Simulation summary

r²SCAN+rVV10 gives initially bare MgO(100) with 5.7 O per nm² removed and 2 F put in place of each (1.41 nm² slab cell) (remark: a rebuilt layer, which a real surface needn't reach) an E$_{VBM}$ − E$_{vac}$ for the upper half of the slab of -5.65 eV and an E$_{CBM}$ − E$_{vac}$ for the slab's top half of -1.15 eV.
DD-PBE0 gives missing oxygen atom in amorphous In-Ga oxide with an In-to-Ga atomic ratio of 3:1 (model 1 (180 atoms/cell)) (remark: a learned potential made the glass; not checked against measurements) a long-range E$_m$ from the lowest-energy site in the +2 charge state of 1.30 eV.